Simulation summary

formula	symmetry	case	theory	result
Mg<sub>2</sub>TiAu<sub>3</sub>(110) surface	P4/mmm	d<sub>slab</sub> = 8.9 Å	r2SCAN	⟨d<sub>NN</sub>⟩ 2.757 angstrom; separation of the film's two opposite outermost atomic planes 6.935 angstrom; minimum interatomic distance 2.726 angstrom
CdTe(001) surface	Pnma	d<sub>slab</sub> = 15.3 Å	HSE06	⟨d<sub>NN</sub>⟩ 2.806 angstrom; separation of the film's two opposite outermost atomic planes 13.82 angstrom; minimum interatomic distance 2.713 angstrom
Au3Ag2Sn3	P63/mcm	(11-20) surface, 8.2 Å film	PBEsol	⟨d<sub>NN</sub>⟩ 2.779 angstrom; separation of the film's two opposite outermost atomic planes 7.107 angstrom; minimum interatomic distance 2.676 angstrom
CrAs<sub>2</sub>(010) surface	Cmc2<sub>1</sub>	d<sub>slab</sub> = 5.7 Å	r2SCAN	⟨d<sub>NN</sub>⟩ 2.470 angstrom; separation of the film's two opposite outermost atomic planes 5.236 angstrom; minimum interatomic distance 2.429 angstrom
full-Heusler TiCo<sub>2</sub>Sn(110) surface	-	d<sub>slab</sub> = 6.4 Å	PBEsol	⟨d<sub>NN</sub>⟩ 2.491 angstrom; separation of the film's two opposite outermost atomic planes 4.700 angstrom; minimum interatomic distance 2.418 angstrom
ScPd<sub>6</sub>Sn<sub>2</sub>(10-10) surface	P-62m	d<sub>slab</sub> = 6.5 Å	r2SCAN	⟨d<sub>NN</sub>⟩ 2.659 angstrom; separation of the film's two opposite outermost atomic planes 4.460 angstrom; minimum interatomic distance 2.652 angstrom
ScAuSi(11-20) surface	P-6m2	d<sub>slab</sub> = 6.3 Å	r2SCAN	⟨d<sub>NN</sub>⟩ 2.593 angstrom; separation of the film's two opposite outermost atomic planes 4.530 angstrom; minimum interatomic distance 2.479 angstrom
NiNbO<sub>4</sub>(100) surface	I4<sub>1</sub>md	d<sub>slab</sub> = 9.8 Å	PBEsol	⟨d<sub>NN</sub>⟩ 1.883 angstrom; separation of the film's two opposite outermost atomic planes 9.028 angstrom; minimum interatomic distance 1.830 angstrom
B2NP	R3m	(11-20) surface, 7.3 Å film	r2SCAN	⟨d<sub>NN</sub>⟩ 1.664 angstrom; separation of the film's two opposite outermost atomic planes 6.834 angstrom; minimum interatomic distance 1.446 angstrom
Y<sub>2</sub>Pt<sub>6</sub>Si(0001) surface	R-3m	d<sub>slab</sub> = 17.3 Å	r2SCAN	⟨d<sub>NN</sub>⟩ 2.509 angstrom; separation of the film's two opposite outermost atomic planes 14.97 angstrom; minimum interatomic distance 2.384 angstrom
NiAuSn<sub>4</sub>(001) surface	P2<sub>1</sub>/c	d<sub>slab</sub> = 9.9 Å	r2SCAN	⟨d<sub>NN</sub>⟩ 2.619 angstrom; separation of the film's two opposite outermost atomic planes 7.659 angstrom; minimum interatomic distance 2.496 angstrom
RbCaSb	-	(100) thin film, thickness of about 11 Å, with substitution of the outermost Ca by Ba	PBEsol	⟨d<sub>NN</sub>⟩ 3.278 angstrom; thickness t measured between outermost atomic centres 8.928 angstrom; nearest-neighbour distance from a substitution site to the rest of the slab 3.216 angstrom
full-Heusler NbNi<sub>2</sub>Ga(110) surface	-	d<sub>slab</sub> = 6.3 Å	r2SCAN	⟨d<sub>NN</sub>⟩ 2.500 angstrom; separation of the film's two opposite outermost atomic planes 4.216 angstrom; minimum interatomic distance 2.468 angstrom
TiSi	-	(010) film, about 8 Å thick, with Ta for the outermost Ti	PBEsol	⟨d<sub>NN</sub>⟩ 2.625 angstrom; thickness t measured between outermost atomic centres 6.353 angstrom; nearest-neighbour distance from a substitution site to the rest of the slab 2.625 angstrom
NbSn2	I4/mmm	(100) surface, 7.3 Å film	r2SCAN	⟨d<sub>NN</sub>⟩ 2.812 angstrom; separation of the film's two opposite outermost atomic planes 5.863 angstrom; minimum interatomic distance 2.709 angstrom
Pd<sub>6</sub>Ge<sub>2</sub>S(10-10) surface	P-62m	d<sub>slab</sub> = 12.0 Å	r2SCAN	⟨d<sub>NN</sub>⟩ 2.471 angstrom; separation of the film's two opposite outermost atomic planes 10.11 angstrom; minimum interatomic distance 2.404 angstrom